DFT results

Y3SnC (space group Pm-3m); r2SCAN meta-GGA; lattice constant a 4.887 Å
rutile TiO2 with 2 Al for Ti and 1 O vacancy in 16 formula units, lowest arrangement found, (101) film clamped to the lattice of SnO2, space group P1, the ideal rutile cell's axes; DFT-LDA (remark: not checked against measurements; the rutile cell can't hold a distortion that may lower it; for one orientation of the dopants); lattice constant a 4.702 Å; lattice constant b 4.725 Å; lattice constant c 2.888 Å; volume per formula unit 31.98 Å³; largest deviation of a cell angle from 90° 4.4 degrees
polar o-Hf0.5Zr0.5O2 with 6.25% of the cations replaced by Ti, (111) epitaxial film, -2% biaxial strain, alloy modeled by one Hf15Zr15Ti2O64 SQS; r2SCAN+rVV10 (remark: not checked against measurements); lattice constant a 5.193 Å; lattice constant b 4.983 Å; lattice constant c 5.014 Å
polar orthorhombic (Pca21) Hf0.5Zr0.5O2 with Gd on 6.25% of the cation sites and compensating vacancies on 1.56% of the O sites, (111) film at -3% biaxial strain, one quasi-random Hf15Zr15Gd2O63 cell; r2SCAN meta-GGA (remark: not checked against measurements); lattice constant a 5.209 Å; lattice constant b 5.027 Å; lattice constant c 5.082 Å